Calculated properties

formula	space group	system	functional	remark	substitution energy E_sub [eV]
rhombohedral Zr₂PS₂	R-3m, no. 166	Se_S defect, substitution level 1/14	r2SCAN+D3(BJ)	-	0.40
orthorhombic Rh₃AuZn₄	Pmmm, no. 47	Ni_Au defect, substitution level 1/4	r2SCAN	-	0.23
chalcopyrite ZnGeAs₂	-	Rh_Zn defect, substitution level 1/8	PBEsol	doubtful	0.72
monoclinic WAs₂	C2/m, no. 12	Se_W defect, substitution level 1/12	HSE06	doubtful: it includes the strain energy of another functional's geometry	2.70
YSI	-	Cl_S defect in a sheet, substitution level 1/12	LDA	doubtful: it includes the strain energy of another functional's geometry	0.68
orthorhombic Ta₇Mo	Pmmm, no. 47	W_Ta defect (site 4 of 5), substitution level 1/28	HSE06	-	-0.04
triclinic Hf₃ZrSe₅Te₃	P1, no. 1	Ti_Hf defect (next to 4 Se and 2 Te), substitution level 1/6	r2SCAN+D3(BJ)	-	0.81
L12 Ni₃Al	-	Pt_Ni defect, substitution level 1/24	r2SCAN+rVV10	-	-0.50
Pt5S8Se2	P-3m1	As substituting for Se, 1 in 6	r2SCAN	doubtful: it includes the strain energy of another functional's geometry	0.76
cubic AuNiSb	F-43m, no. 216	Pt_Au defect, substitution level 1/8	SCAN+rVV10	doubtful: the cell isn't fully relaxed	-0.24
tetragonal NbIr₄Al₅	P4/mmm, no. 123	Ge_Al defect (site 3 of 3), substitution level 1/20	LDA	doubtful: it includes the strain energy of another functional's geometry	2.38
MgS	Pmmn	Au substituting for Mg (site 2 of 2), 1 in 24	r2SCAN	-	4.36
BaHf3N4	P63/mmc	P substituting for N (3-fold site), 1 in 24	r2SCAN	doubtful	2.19
tetragonal SrMgPt₂Zn	I-4m2, no. 119	Y_Sr defect, substitution level 1/5	r2SCAN+SOC	doubtful: it includes the strain energy of another functional's geometry	-0.54
squaric acid (C₂HO₂)	-	N_O defect (site 4 of 4), substitution level 1/16	vdW-DF	doubtful: it includes the strain energy of another functional's geometry	3.57
stannite Cu₂HgSiTe₄	I-42m, no. 121	Sn_Te defect, substitution level 1/16	r2SCAN+rVV10	-	1.49
tetragonal Ti₃WAl₂	P4/mmm, no. 123	Cr_W defect, substitution level 1/4	PET-OMat-S (machine-learned potential)	-	0.26
zinc blende BeSe	F-43m, no. 216	Au_Be defect, substitution level 1/27	HSE06	-	3.54
rhombohedral Ca₄Zn₃Sn	R-3m, no. 166	Au_Zn defect (8-fold site), substitution level 1/12	r2SCAN+SOC	-	-1.20
tetragonal Hf₃GeO₈	I-42m, no. 121	Ga_Ge defect, substitution level 1/4	HSE06	-	2.71
tetragonal Ta₄FeP	P4/mcc, no. 124	W_Ta defect, substitution level 1/16	r2SCAN	-	0.52
Cu2GeTe3	Cm	Sn substituting for Ge, 1 in 5	optPBE-vdW	doubtful: it includes the strain energy of another functional's geometry	-0.24
Ga7P6As	Cm	Ge substituting for P (site 4 of 6), 1 in 12	WC	doubtful: it includes the strain energy of another functional's geometry	1.44
FePt3	P4/mmm	V substituting for Pt (site 2 of 2), 1 in 24	r2SCAN	doubtful: it includes the strain energy of another functional's geometry	-1.08